Calculated properties

SevenNet-l3i5 (machine-learned potential) predicts that trigonal Al2TaTi in P3m1 (+2.4% biaxial strain parallel to (0001), zero out-of-plane strain) has an elastic strain energy of 11.33 meV/atom and a mean in-plane stress (negative in compression) of 4.295 GPa.
PBEsol+D3(BJ) predicts that a freestanding sheet of GaTe (+3% in-plane uniaxial strain perpendicular to the shortest lattice vector, other dimensions fixed) has an elastic strain energy of 6.300 meV/atom and a uniaxial stress (tension positive) of 1.815 N/m.
LDA gives InAlS3 in P63/mmc (-1% uniaxial strain along [11-20]) an elastic strain energy of 0.419 meV/atom and a uniaxial normal stress (compression negative) of -0.679 GPa.
PW91 predicts that rhombohedral Cu3InO2 in R-3m (+3.6% biaxial strain parallel to (0001), zero out-of-plane strain) has an elastic strain energy of 15.12 meV/atom and a mean in-plane stress (negative in compression) of 3.963 GPa.
PET-OMat-S (machine-learned potential) predicts that monoclinic C4NbTaW2 in P2/m (biaxial ε∥ = -1%, (100) plane) has an elastic strain energy of 3.633 meV/atom and a mean in-plane stress (negative in compression) of -5.330 GPa.
PBE predicts that rhombohedral Co3GePtSi3 in R3 (+2.4% biaxial strain parallel to (0001), zero out-of-plane strain) (remark: doubtful) has an elastic strain energy of 16.03 meV/atom.
PBEsol gives trigonal Co3Rh3Ru2 in P3m1 (biaxial ε∥ = +2%, (0001) plane) (remark: doubtful) an elastic strain energy of 16.55 meV/atom.
MACE-MPA-0 (machine-learned potential) predicts that monoclinic Ag9CuIn2Sn4 in Cm (+3% uniaxial deformation along [100], cell otherwise fixed) has an elastic strain energy of 3.617 meV/atom and a uniaxial normal stress (compression negative) of 1.793 GPa.
CHGNet 0.3.0 (machine-learned potential) gives trigonal Hf2N3Ti in P-3m1 (biaxial ε∥ = -1.5%, (0001) plane) an elastic strain energy of 3.362 meV/atom and a mean in-plane stress (negative in compression) of -3.036 GPa.
PBE+D3(BJ) gives ZrPtSe4 in P2/m (+1.12% shear strain between [001] and [010]) an elastic strain energy of 0.220 meV/atom and a σ_shear of 0.320 GPa.
PBE predicts that trigonal CsMo2O8Sc in P-3m1 (+0.5% uniaxial deformation along [1-100]) has an elastic strain energy of 0.091 meV/atom and a uniaxial normal stress (compression negative) of 0.307 GPa.
PBE predicts that tetragonal SSeSn5Te3 in I4mm (biaxial ε∥ = +2%, (110) plane) has an elastic strain energy of 6.036 meV/atom and a mean in-plane stress (negative in compression) of 1.484 GPa.
PET-OMat-S (machine-learned potential) predicts that tetragonal Ga2TiZn in P4/mmm (+1% uniaxial deformation along [001]) has an elastic strain energy of 0.725 meV/atom and a uniaxial normal stress (compression negative) of 1.516 GPa.
PET-OMat-S (machine-learned potential) gives tetragonal Co6TiW in P4/mmm (biaxial ε∥ = +2.25%, (001) plane) an elastic strain energy of 10.27 meV/atom and a mean in-plane stress (negative in compression) of 6.168 GPa.
SevenNet-0 (machine-learned potential) predicts that corundum-type Lu2S3 (+1% uniaxial deformation along [11-20]) has an elastic strain energy of 0.472 meV/atom and a uniaxial normal stress (compression negative) of 0.642 GPa.
rigid-ion Morse (force field) gives trigonal Cu2O4SnZn in P-3m1 (biaxial ε∥ = -0.8%, (0001) plane) an elastic strain energy of 1.214 meV/atom and a mean in-plane stress (negative in compression) of -1.878 GPa.